First-principles data

r²SCAN+rVV10 gives Al3InP2O10 (#1) (remark: doubtful: it includes the strain energy of another functional's geometry) a formation energy of -2.79 eV/atom.

revPBE predicts that MgSc2Ga2 (#127) (remark: doubtful: it includes the strain energy of another functional's geometry) has a formation energy of -0.47 eV/atom.